DFT results

According to HISS, Ba2CoPtO6 (Fm-3m) (remark: not the ground state) has a largest spin moment on one atom of 3.367 μB.